Simulation summary

According to HSE06, a neutral Te monovacancy (V_Te) (next to 1 Hg and 3 Zn) in HgZn3SeTe3 [Amm2] (32-atom supercell) has a calculated max. energy gap near E_F of 1.194 eV and a calculated ε(lowest unoccupied) − ε(highest occupied) of 1.194 eV.
At the r²SCAN level, a (110)-oriented Y4CTe2 surface [C2/m] (10.9 Å thin film) shows an average nearest-neighbour interatomic distance of 2.589 angstrom, an extent of the slab's atomic coordinates along the surface normal of 9.983 angstrom and a minimum interatomic distance of 2.205 angstrom.
According to HSE06, Se at the Te position (Se_Te) (3-fold site) in Sb4Te3 [R-3m] (1 of 12 replaced) (remark: doubtful: it includes the strain energy of another functional's geometry) has a substitution energy of -0.1 eV.
At the GGA-PBEsol level, a (110)-oriented HfTiTaPd surface [P4mm] (9.1 Å thin film) shows an average DOS within approximately ±0.2 eV of the Fermi level of 1.142 states/eV per atom.